Calculations on the point defect Ir_Rh in Sc4Rh2CoZn [No. 166] (1/8 substitution) with DFT (PBEsol) yield a density of states N(E) averaged over approximately E_F ± 0.4 eV of 0.539 states/eV per atom.
Calculations on the (111) surface of UIr3 [No. 221] (6.9-Å-thick slab) with r2SCAN meta-GGA yield a computed E_g of 0.00 eV. In experiments on bulk UIr3 (AuCu3 type, Pm-3m), the band gap is 0 eV (a metal, no gap).
With r2SCAN meta-GGA, we obtain for the (100) surface of ZrPt2Si2 [P4/nmm] (7.8 Å film) a work function of 4.51 eV.
With PBEsol+D3, we obtain for γ-InSe [R3m] an atomic volume of 28.8 Å³/atom.
Calculations on the (001) surface of Sc2W2C3 [No. 12] (10.3-Å-thick slab) with HSE12 (remark: doubtful: it includes the strain energy of another functional's geometry) yield a specific surface energy of 2.48 J/m².
Calculations on the (110) surface of MgY2F8 [No. 12] (11.0-Å-thick slab) with mBEEF (remark: doubtful: it includes the strain energy of another functional's geometry) yield a specific surface energy of 1.10 J/m².
Calculations on Pt2Ni12Si7 [No. 174] with SOGGA yield a density of states N(E) averaged over approximately E_F ± 0.4 eV of 0.448 states/eV per atom.
With DFT (PBEsol), we obtain for the (110) surface of Sr2Rh3Sb4 [No. 69] (10.3-Å-thick slab) a specific surface energy of 1.01 J/m².
Calculations on the (100) surface of BaAu2Ga2 [No. 139] (6.8-Å-thick slab) with r2SCAN meta-GGA yield a specific surface energy of 0.78 J/m².
Calculations on Mo2BC [No. 63] with MACE-MPA-0 (machine-learned potential) yield an E_form of -0.28 eV atom⁻¹.
Calculations on Mo3TeSSe4 [No. 8] with PET-MAD-S 1.6 (machine-learned potential) (remark: doubtful: it includes the strain energy of another functional's geometry) yield an E_form of -0.70 eV atom⁻¹.
With r2SCAN meta-GGA, we obtain for FeCu2Pt2Pd4 [No. 44] a density of states N(E) averaged over approximately E_F ± 0.4 eV of 0.641 states/eV per atom, a spin polarization near the Fermi level of -19.96 %, a highest spin magnetic moment among all atomic sites of 3.484 μ_B and an excess enthalpy over a mechanical mixture of I4/mmm FePt4Pd4 and I4/mmm FeCu4Pd4 of -26.57 meV atom⁻¹.